According to HSE06, BaPdSb2 in Cmcm (remark: doubtful) has an electronic DOS in a window of about ±0.2 eV centered on the Fermi energy of 0.251 states/eV per atom. At the HSE06 level, BaAu2SnSb in I-4m2, no. 119 shows an electronic DOS in a window of about ±0.2 eV centered on the Fermi energy of 0.300 states/eV per atom. At the r²SCAN+rVV10 level, V2Mo3Cr4 (10-10) in P-3m1, no. 164 (7.3-Å-thick slab) shows an electronic DOS in a window of about ±0.2 eV centered on the Fermi energy of 0.902 states/eV per atom. According to HSE06, Sc3HfC2Sb2 in P3m1, no. 156 has an electronic DOS in a window of about ±0.2 eV centered on the Fermi energy of 0.409 states/eV per atom. At the PBEsol level, Au2Ag3Zn6 (100) in C2/m, no. 12 (18.7-Å-thick slab) shows an electronic DOS in a window of about ±0.2 eV centered on the Fermi energy of 0.286 states/eV per atom. At the LDA level, CrNi2 (001) in I4/mmm, no. 139 (5.3-Å-thick slab) shows an electronic DOS in a window of about ±0.2 eV centered on the Fermi energy of 1.218 states/eV per atom. As measured, NpSb (Fm-3m) has an ordered moment of 2.5 μB (NaCl type, for Np). According to r2SCAN, NpSb in Fm-3m, no. 225 has an electronic DOS in a window of about ±0.2 eV centered on the Fermi energy of 2.313 states/eV per atom, an avg. Fermi velocity v_F of 0.756 10⁵ m/s, a spin polarisation in the vicinity of the Fermi level of 96.20 % and a highest spin moment of any atom of 3.738 μ_B. At the r2SCAN level, BaScAu (100) in P4/nmm, no. 129 (12.0-Å-thick slab) shows an electronic DOS in a window of about ±0.2 eV centered on the Fermi energy of 1.345 states/eV per atom. At the PBEsol level, In4SnTe5 (001) in I4/mmm, no. 139 (15.5-Å-thick slab) shows an electronic DOS in a window of about ±0.2 eV centered on the Fermi energy of 0.445 states/eV per atom. At the vdW-DF-cx level, a (100) film of Zr2ZnIn (about 11 Å thick ({110} on the underlying tetragonal axes)) shows an electronic DOS in a window of about ±0.2 eV centered on the Fermi energy of 1.006 states/eV per atom. At the r2SCAN level, a (001) film of YCoAl2 (about 14 Å thick) shows an electronic DOS in a window of about ±0.2 eV centered on the Fermi energy of 0.598 states/eV per atom. According to r²SCAN+SOC, Cu8Sb (100) in I4/mmm, no. 139 (7.8-Å-thick slab) has an electronic DOS in a window of about ±0.2 eV centered on the Fermi energy of 0.192 states/eV per atom. At the r2SCAN level, the (010) surface of Ta11W in Cmmm (6.9 Å film) shows an electronic DOS in a window of about ±0.2 eV centered on the Fermi energy of 1.229 states/eV per atom. According to HISS, the (0001) surface of ScTi3In3 in P63/m (7.0 Å film) has an electronic DOS in a window of about ±0.2 eV centered on the Fermi energy of 0.740 states/eV per atom. According to r2SCAN, MgYNiCu in F-43m, no. 216 has an electronic DOS in a window of about ±0.2 eV centered on the Fermi energy of 0.660 states/eV per atom and an avg. Fermi velocity v_F of 5.619 10⁵ m/s. At the r2SCAN level, Sc2CuSe (110) in Cmcm, no. 63 (10.8-Å-thick slab) shows an electronic DOS in a window of about ±0.2 eV centered on the Fermi energy of 0.699 states/eV per atom. According to vdW-DF-cx, Sr4Zn in I4/m has an electronic DOS in a window of about ±0.2 eV centered on the Fermi energy of 1.013 states/eV per atom. At the WC level, CrCuAl in P4/nmm, no. 129 shows an electronic DOS in a window of about ±0.2 eV centered on the Fermi energy of 0.419 states/eV per atom. At the r²SCAN+rVV10 level, Au2GaSn2 (010) in Cmc2_1, no. 36 (13.0-Å-thick slab) shows an electronic DOS in a window of about ±0.2 eV centered on the Fermi energy of 0.296 states/eV per atom. According to LDA, a 2D slab of NbWS3Se in P2_1/m, no. 11 (1L) has an electronic DOS in a window of about ±0.2 eV centered on the Fermi energy of 0.451 states/eV per atom. According to r2SCAN, the (11-20) surface of Mg3Y4Bi in R-3m (5.3 Å film) has an electronic DOS in a window of about ±0.2 eV centered on the Fermi energy of 1.141 states/eV per atom. At the WC level, CoCu3Al6 in P3m1 shows an electronic DOS in a window of about ±0.2 eV centered on the Fermi energy of 0.191 states/eV per atom. According to HISS+SOC, YRh2B2C (100) in I4/mmm, no. 139 (3.7-Å-thick slab) has an electronic DOS in a window of about ±0.2 eV centered on the Fermi energy of 0.278 states/eV per atom. According to HSE06, the (001) surface of Fe5Al6 in Immm (5.9 Å film) has an electronic DOS in a window of about ±0.2 eV centered on the Fermi energy of 0.217 states/eV per atom, a spin polarisation in the vicinity of the Fermi level of 35.23 % and a highest spin moment of any atom of 2.795 μ_B. At the SG4 level, ordered RuGe0.25Si0.75 in P4/mmm, no. 123 shows an electronic DOS in a window of about ±0.2 eV centered on the Fermi energy of 0.164 states/eV per atom. At the HSE06 level, Ir4Ni5 (110) in I4/mmm, no. 139 (5.5-Å-thick slab) shows an electronic DOS in a window of about ±0.2 eV centered on the Fermi energy of 1.081 states/eV per atom. At the HSEsol level, ordered TiTa0.5Nb0.5N2 (100) in I4/mmm, no. 139 (8.6-Å-thick slab) shows an electronic DOS in a window of about ±0.2 eV centered on the Fermi energy of 0.364 states/eV per atom. At the HSE06 level, the (100) surface of RhAl8 in I4/mmm (12.6 Å film) shows an electronic DOS in a window of about ±0.2 eV centered on the Fermi energy of 0.375 states/eV per atom. At the HSE06 level, Pd4Au3Sn2 (100) in C2/m, no. 12 (8.4-Å-thick slab) shows an electronic DOS in a window of about ±0.2 eV centered on the Fermi energy of 0.359 states/eV per atom. At the PBEsol level, a (11-20) slab of NiCuAl3 (thickness of about 8 Å, with substitution of the outermost Al by Co) shows an electronic DOS in a window of about ±0.2 eV centered on the Fermi energy of 0.762 states/eV per atom, a spin polarisation in the vicinity of the Fermi level of -20.63 % and a highest spin moment of any atom of 1.100 μ_B. At the PBEsol level, the (110) surface of Rh5Zn4Si in P4/mmm (6.2 Å film) shows an electronic DOS in a window of about ±0.2 eV centered on the Fermi energy of 0.843 states/eV per atom. According to PBEsol, ordered Mg1.5Zn0.5Au in P4/mmm, no. 123 has an electronic DOS in a window of about ±0.2 eV centered on the Fermi energy of 0.275 states/eV per atom, a single-crystal elastic constant C11 of 78.69 GPa, a single-crystal elastic constant C12 of 83.29 GPa, a single-crystal elastic constant C13 of 70.08 GPa, a single-crystal elastic constant C33 of 89.91 GPa and a single-crystal elastic constant C44 of 54.67 GPa.